DFT results

rev-vdW-DF2//r2SCAN+rVV10 predicts that the reaction Ge2H6(g) → GeH3* + GeH3* (dissociative adsorption) at two neighbouring rebonded atoms at a step's foot (bare Si and bare Si) on otherwise H-covered Si(001)-2×1 with rebonded SB steps (4.73 nm² cell) (remark: r2SCAN+rVV10 missed its lab check on barriers; other bonds change too; the product isn't quite the equation's) has a reverse barrier of 1.29 eV. B2GP-PLYP-D3(BJ)//ωB97X-D3(BJ) predicts that the gas-phase ion-pair formation e⁻ + GaMe2(NSi2H6) → GaMe(NSi2H6)⁺ + CH3⁻ + e⁻ (remark: not checked against measurements) has a thermochemical threshold energy at 0 K of 9.43 eV. HISS predicts that La on Hf's site next to interstitial H in monoclinic HfO2 [P21/c] (net spin 1 μB at charge +1 and 0 μB at charge 0, in a metastable form at charge 0) (remark: such values missed their lab check) has a vertical emission energy if radiative (electron capture at charge +1) of 3.87 eV. LDA gives ZrO$_2$ + 6.25 at.% Si (cation basis), orthorhombic Pbca, antipolar (clamped to the polar phase's (111) plane at +2% biaxial strain, in its own lowest orientation, one quasi-random Zr30Si2O64 cell) (remark: not checked against measurements) a calculated band gap (counting any defect levels) of 3.43 eV. RPBE//rev-vdW-DF2 predicts that CoO [R3m] (remark: not checked against measurements; has imaginary modes; open d shells are described poorly without a U) has a harmonic enthalpy of formation at 298 K (from solid Co and O2 gas at 1 bar) of -0.618 eV/atom. r²SCAN predicts that the (11-23)[1-100] symmetric tilt grain boundary in hcp Hf (remark: the boundary is a wide layer) has a radius of the largest interstitial hole, to the nearest nucleus of 2.25 Å. r²SCAN predicts that an O atom (bonded to 2 In and 2 Ga; 3.34 Å from the defect) at interstitial H (charge -1; as H on metal; nearest metals In at 1.9 Å, In at 2.0 Å, Zn at 2.8 Å, In at 2.9 Å and Ga at 3.2 Å) in amorphous mixed oxide of indium, gallium and zinc in the atomic proportions 1:4:1 (remark: such values missed their lab check; a learned potential made the glass; usually not the lowest form at this charge) has a quadrupole coupling C_Q of ¹⁷O of -3.03 MHz and a field-gradient asymmetry η of 0.29. r2SCAN on r2SCAN+rVV10 geometries gives one H2O molecule in normal-density SiO$_2$ continuous random network generated by bond switching (at one cell's lowest site, centred 2.11 Å from the nearest atom of the undisturbed glass, closest contact H to O 1.83 Å) (remark: not checked against measurements; the glass is a bond-switching model) a solution energy (from the free gas, negative if bound) of -0.42 eV. transition-state theory with Eckart tunneling on PBE0-D3(BJ)//ωB97X-D3(BJ) predicts that the conversion of MoO$_2$I$_2$ and SiH$_3$N(CH$_3$)$_2$ into MoO$_2$(N(CH$_3$)$_2$)I and SiH$_3$I by ligand exchange in the vapor phase (remark: not checked against measurements) has a log10 of the rate constant in cm³ molecule⁻¹ s⁻¹ (100 °C, high-pressure limit) of -21.2, a log10 of the rate constant in cm³ molecule⁻¹ s⁻¹ (200 °C, high-pressure limit) of -20.1, a log10 of the rate constant in cm³ molecule⁻¹ s⁻¹ (300 °C, high-pressure limit) of -19.4 and a log10 of the rate constant in cm³ molecule⁻¹ s⁻¹ (400 °C, high-pressure limit) of -18.9. r²SCAN predicts that the Σ5 (430)/(100)[001] asymmetric tilt grain boundary in rock-salt MgO (remark: from thin grains and few k-points, so it can be tenths of an eV off; the two grains' band edges are offset, which narrows the gap) has a highest occupied level relative to the bulk valence band maximum of 0.00 eV and a lowest empty level relative to the bulk conduction band minimum of -1.51 eV. transition-state theory on CCSD(T)//PBE0-D3(BJ) gives the gas-phase reaction AsF3 + H2O → AsF2(OH) + HF (remark: not checked against measurements; the barrier from the reactants' complex may be much higher) a log10 of the rate per molecule in s⁻¹ under 100 Pa of the co-reactant (200 °C) of -6.6, a log10 of the rate per molecule in s⁻¹ under 100 Pa of the co-reactant (300 °C) of -4.9 and a log10 of the rate per molecule in s⁻¹ under 100 Pa of the co-reactant (400 °C) of -3.8. r2SCAN-D4//ωB97X-D3(BJ) gives the gas-phase dissociative electron attachment e⁻ + WOF4(OMe2) → WOF3(OMe2)⁻ (as loosely held pieces) + F (remark: not checked against measurements; a ground state's spin is unsure) a thermochemical threshold energy at 0 K of 3.80 eV. r2SCAN on HSE06 geometries predicts that the Fe$_{Si}$ defect in 4H-SiC [P6$_3$mc] (4H polytype, charge 0, spin 2, on the hexagonal site of Si, about Cs symmetry, nucleus: C with 3 Si at 1.86 Å and 1 Fe at 1.98 Å, 1.98 Å from the atom with the most spin) (remark: in a test radical the isotropic part was over 25% off the all-electron value) has an isotropic ¹³C hyperfine coupling a of 10.1 MHz and an axial ¹³C hyperfine coupling b (A∥ = a + 2b) of 4.00 MHz. r²SCAN predicts that near-interface oxygen vacancy in a-Al$_2$O$_3$/a-InGaZn$_4$O$_7$ (4.1 Å into the amorphous Al2O3 from interface 1, at a site bonded to 3 Al) (remark: one site in one model; shallow levels aren't counted; the defect moves or rebonds away from this site; a lower structure may be missing) has a stable charge across the gap of amorphous InGaZn4O7 of 2 e. r2SCAN+rVV10 predicts that AlMeCl2 adsorbed on bare Ir(111) (coverage 0.98 per nm², intact) has a shortest bond from adsorbate Al to surface Ir of 2.44 Å, a shortest bond from adsorbate Cl to surface Ir of 2.49 Å, a shortest bond from adsorbate C to surface Ir of 2.18 Å, a largest change in Al-C bond length on adsorption of 0.344 Å, a largest change in Al-Cl bond length on adsorption of 0.153 Å and a largest change in C-H bond length on adsorption of 0.016 Å. PBEsol ΔSCF on HSE06 geometries predicts that an O atom (bonded to 2 Si at 1.59 to 1.62 Å with an angle of 144°; 1.7 Å from the defect's centre; 0.2 Å into the amorphous SiO2 from the interface) at a regular Si-Si bond with added Cl (charge -1; 1.1 Å into the Si from the interface) in a stack of SiO2 on Si(001) (model 2) (remark: atoms' shifts narrowly missed their lab check; one small model of the interface; the passivant doesn't stay bonded at the defect) has a core-level O 1s binding-energy shift (relative to the mean line inside the amorphous SiO2 without the defect) of -1.23 eV, an initial-state part of the O 1s shift (relative to the mean line inside the amorphous SiO2 without the defect) of -0.45 eV and a final-state (screening) part of the O 1s shift (relative to the mean line inside the amorphous SiO2 without the defect) of -0.78 eV. r2SCAN ΔSCF on r2SCAN+rVV10 geometries gives a Ga atom (in C2H6Ga; bonded to 2 C, and to 3 Ru of the surface) of the adsorbed product of the step GaMe3 → GaMe2* + Me* on pristine Ru(0001) (coverage 0.99 per nm²) (remark: not checked against measurements; the product may have lower forms) a core-level Ga 2p3/2 binding-energy shift (relative to Ga bonded to 3 C in gaseous GaMe3, after adding the adsorbate-free surface's work function) of -2.07 eV, an initial-state part of the Ga 2p3/2 shift (relative to Ga bonded to 3 C in gaseous GaMe3, after adding the adsorbate-free surface's work function) of 1.12 eV and a final-state (screening) part of the Ga 2p3/2 shift (relative to Ga bonded to 3 C in gaseous GaMe3, after adding the adsorbate-free surface's work function) of -3.19 eV. optB88-vdW//rev-vdW-DF2 predicts that SiCl$_2$ surface species on an MoSi$_2$(112) slab (tetragonal, Si-terminated) (remark: the same calculation in rev-vdW-DF2 missed its lab check on binding energies) has a harmonic free energy of adsorption at 10 Pa (200 °C) of -0.78 eV, a harmonic free energy of adsorption at 10 Pa (300 °C) of -0.52 eV and a harmonic free energy of adsorption at 10 Pa (400 °C) of -0.26 eV. ωB97X-D3(BJ) gives gaseous W(C6H6) (name: (benzene)tungsten) (remark: a ground state's spin is unsure) a zero-point energy of 2.762 eV. transition-state theory on r2SCAN+rVV10 gives the reaction SiH4(g) → SiH3* + H* (dissociative adsorption) at the two atoms of one dimer (bare Si and bare Si) on clean Si$_{0.75}$Ge$_{0.25}$(001)-(2×1), coherently strained to the Si lattice constant (−1.0%) (2.36 nm² cell) (remark: this method missed its lab check on barriers; one random arrangement of the alloy) a log10 of the rate of crossing the barrier in s⁻¹ (from the gas at 1 Torr, per free site, 400 °C) of 3.3, a log10 of the rate of crossing the barrier in s⁻¹ (from the gas at 1 Torr, per free site, 600 °C) of 3.2, a log10 of the rate of crossing the barrier in s⁻¹ (from the gas at 1 Torr, per free site, 800 °C) of 3.3, a log10 of the rate of crossing the barrier in s⁻¹ (from the gas at 1 Torr, per free site, 1000 °C) of 3.3, a log10 of the rate constant of crossing the barrier in s⁻¹ (from the adsorbed state, 400 °C) of 9.4 and a log10 of the rate constant of crossing the barrier in s⁻¹ (from the adsorbed state, 600 °C) of 10.0. scalar-relativistic r2SCAN predicts that an isolated system of one neutral bromine atom and one neutral hafnium atom (lowest electronic state found, the interaction energy over the bare nuclei's repulsion) (remark: not checked against measurements; lacks spin-orbit coupling, which matters here) has a screening function (1.1 Å apart) of 0.00394, a screening function (1.2 Å apart) of 0.00281, a screening function (1.3 Å apart) of 0.00199, a screening function (1.4 Å apart) of 0.00138, a screening function (1.5 Å apart) of 0.000917 and a screening function (1.6 Å apart) of 0.000575. rev-vdW-DF2 predicts that neighbouring upper- and lower-sublayer S vacancies in free-standing monolayer 1T-ZrS$_2$ (remark: depends on the cell's size; the same atoms are lower as another defect; not checked against measurements) has a formation energy when neutral (from α-S) of 6.23 eV, a formation energy when neutral (Zr-rich) of 1.53 eV and a formation energy when neutral (S-rich) of 6.23 eV. rev-vdW-DF2 gives SiHBr$_2$* on Si-terminated Mo$_3$Si(110) (remark: this method missed its lab check) a formation energy (against HBr(g), SiH4(g) and H2(g)) of -3.02 eV. HSE06-D3(BJ)//r2SCAN+rVV10 gives a neutral Al atom on Ga's site in clean GaN(0001)-2×2 with Ga adatoms, strained by +3.0% in its plane (1.11 nm² cell) (remark: r2SCAN+rVV10 missed its lab check) a segregation energy from the fifth atomic layer to an adatom's place (negative if favourable) of 2.07 eV, a segregation energy from the fifth atomic layer to the top atomic layer (a site that bears an adatom) (negative if favourable) of 0.60 eV, a segregation energy from the fifth atomic layer to the top atomic layer (a threefold site) (negative if favourable) of 0.35 eV and a segregation energy from the fifth atomic layer to the third atomic layer (negative if favourable) of -0.10 eV. optB88-vdW//rev-vdW-DF2 predicts that the surface reaction CH$_3$CNHCH$_2$* → CH$_3$CNCH$_2$* + H* on the Ni-terminated δ-Ni$_2$Si(100) surface (axes b < a < c) (remark: the same calculation in rev-vdW-DF2 missed its lab check) has an activation barrier from the adsorbed reactant of 1.42 eV. PBEsol gives AlN with dual cation substitution by Mg (25%) and Ta (12.5%) in the layered-hexagonal (h-BN-type) phase, layers held planar (clamped to the wurtzite phase's (0001) plane at +1% biaxial strain, one quasi-random Al30Mg12Ta6N48 cell) (remark: not checked against measurements) an energy relative to the wurtzite film of 133.8 meV per formula unit. RPBE-D3//r2SCAN+rVV10 predicts that AlCl3 adsorbed on bare In0.5Ga0.5As(110) (coverage 0.69 per nm², intact) (remark: the same calculation in r2SCAN+rVV10 missed its lab check; the alloy is an ordered stand-in; counts from the monomer, though the vapour can be largely dimers) has an adsorption energy (negative if bound) of -1.87 eV. B2GP-PLYP-D3(BJ)//ωB97X-D3(BJ) predicts that the polar dissociation of an isolated ZnI$_2$ molecule to ZnI⁺ and I⁻ by electron impact (remark: not checked against measurements) has a thermochemical threshold energy at 0 K of 8.52 eV. r²SCAN predicts that an H atom (neighbours Zn at 1.68 Å (which has 3 O), Ga at 1.73 Å (3 O); nearest O at 2.58 and 2.83 Å) at an O vacancy holding one H (charge 0; as H on metal; the missing O was bonded to 2 Ga and 1 Zn; nearest metals Ga at 1.6 Å, Ga at 1.9 Å, Zn at 2.2 Å, Ga at 3.2 Å and Ga at 3.3 Å) in amorphous In-Ga-Zn oxide (In:Ga:Zn = 1:3:2) (remark: a learned potential made the glass; this form is never the stable one in HSE06) has a net s spin on the atom (in its PAW sphere) of 0.059 electrons. rev-vdW-DF2 gives N–O bond scission of NO* to N* + O* over the Al/Sc termination of Al$_3$Sc(111) a N-O distance in the transition state (breaking bond) of 1.64 Å, a magnitude of the transition state's imaginary frequency (rigid slab) of 313 cm-1, a net Bader charge on the adsorbate in the transition state of -2.42 e and a zero-point correction to the forward barrier of -0.05 eV. CCSD(T)//ωB97X-D3(BJ) predicts that the gas-phase dissociative electron attachment e⁻ + GeH3(CF3) → GeH3⁻ + CF3 (remark: not checked against measurements) has a thermochemical threshold energy at 0 K of 1.69 eV. r2SCAN+rVV10 gives HfO$_2$:Nd (Pca2₁, 6.25% cation-site substitution, 1.56% of O sites vacant for charge balance) ((111) film at -2% biaxial strain, one quasi-random Hf30Nd2O63 cell, single domain, axis 1 the long one and 3 along the polarization as counted from fluorite) a clamped-ion piezoelectric constant e33 of 0.59 C/m², an internal-strain part of the piezoelectric constant e33 of -2.17 C/m² and a clamped-ion elastic constant C33 of 467 GPa.